First-principles data

bare AlN (10-10) substrate, Si atom (in C4H12NSi; bonded to 2 C and N, and to N of the surface) of reacted SiMe3(NMe2) (split into C4H12NSi (on Al and N) and CH3 (on Al)), coverage 1.08 per nm² / r2SCAN on r2SCAN+rVV10 geometries (remark: other products may be lower) / ground-state partial charge on Si from Bader analysis 2.88 e / atoms-in-molecules (AIM) charge on Si with the core vacancy present and its charge counted 2.22 e / Bader electrons gained by the adsorbate upon core-hole creation (overestimates the charge transfer) 0.38
gaseous Ru(C2H4), name: (ethylene)ruthenium / ωB97M-V//ωB97X-D3(BJ) / ground-state spin multiplicity (2S + 1) 3
In-Ga-Zn-O in the amorphous phase, cation composition In:Ga:Zn = 5:1:3 / r²SCAN (remark: a learned potential made the glass) / electronic dielectric constant ε_∞ 4.36 / density 6.31 g/cm³
amorphous HfO2 surface with an OH density of 6.7 nm⁻², reaction Hf(NMe2)4 → HfC8H24N4(H)* (in which the surface's O-H bond parts, with what it took from the surface in brackets; Hf(NMe2)4 = tetrakis(dimethylamido)hafnium) at a full inhibitor layer of acetylacetone (enol) (bound by Hacac + OH* → C5H7O2* + H2O; 3.3 per nm²), less one molecule per cell,, 1.19 nm² cell, gas at 10 Pa / transition-state theory on HSE06-D3(BJ)//r2SCAN+rVV10 (remark: not checked against measurements; from a constrained structure, not a true saddle; one patch of a glass that a learned potential made; the product can fall back, so it assumes a further step that takes 1 s; the top may be a constrained point on the way into the layer; with estimated vibrations) / log10 of the site-normalized net reaction rate in s⁻¹ at 150 °C, with competing channels neglected -13.7 / log10 of the site-normalized net reaction rate in s⁻¹ at 250 °C, with competing channels neglected -15.1 / log10 of the site-normalized net reaction rate in s⁻¹ at 350 °C, with competing channels neglected -16.0
Y5Si3 (P63/mcm), r2SCAN structure / LAK / mean Fermi velocity v_F 2.45 ×10⁵ m/s
bare Ru(0001), bis(ethylcyclopentadienyl)ruthenium adsorbed on a full inhibitor layer of 1-hexyne (bound by BuCCH → C6H9* + ½ H2; 6.3 per nm²), 1.57 nm² cell / r2SCAN+rVV10 (remark: not checked against measurements) / non-dissociative adsorption energy (negative if bound) -0.60 eV
O2 on Se's site in free-standing monolayer GaSe / rev-vdW-DF2 / thermodynamically stable charge state with the Fermi level at mid-gap 0.00 e
a-GaZnO (Ga:Zn = 1:1), O atom (bonded to 2 Ga and 1 Zn; 3.07 Å from the defect) at interstitial H (charge +1; as a hydroxyl; nearest metals Ga at 2.2 Å, Zn at 2.4 Å, Zn at 2.5 Å, Zn at 2.6 Å and Ga at 2.7 Å) / r²SCAN (remark: such values missed their lab check; a learned potential made the glass) / C_Q (e²qQ/h) of ¹⁷O 5.36 MHz / electric field gradient asymmetry parameter 0.44
elementary step HfNCl3* → HfNCl2* + Cl* at the Hf/N-terminated (100) surface of HfN / harmonic transition-state theory on rev-vdW-DF2 (remark: this method missed its lab check on barriers; the program warned about an electronic state) / base-10 logarithm of the forward reaction rate constant in s⁻¹ at 200 °C 6.2 / base-10 logarithm of the forward reaction rate constant in s⁻¹ at 300 °C 7.4 / base-10 logarithm of the forward reaction rate constant in s⁻¹ at 400 °C 8.2 / log10 of the site-normalized backward rate constant in s⁻¹ at unit coverages, 300 °C 10.0
the aqueous reaction NH3 + Sn(OH)2(CH3)(OSn(OH)2(CH3)) → Sn(OH)2(CH3)(NH2) + Sn(OH)3(CH3), undissociated molecules at 1 mol/L in pure water, no explicit solvent / DLPNO-CCSD(T)/CBS//B3LYP-D4 plus ωB97M-V/SMD solvation (remark: checked against only a few measurements) / ΔG at 25 °C 23.2 kJ/mol
quartz (SiO2) (P3221), Al-As pair (AlSi–AsSi), charge -1, spin 1/2, about C1 symmetry, nucleus: Al with 4 O at 1.72 to 1.75 Å, part of the defect, 3.15 Å from the atom with the most spin / DD-PBE0 on HSE06 geometries (remark: this charge is never the stable one) / e²qQ/h of ²⁷Al 3.54 MHz / Voronoi spin population of the atom 0.000 electrons
CaSi (Cmcm), Ca interstitial (Ca_i) / PBEsol (remark: not checked against measurements) / E_f,eff (300 °C, stoichiometric composition) 3.49 eV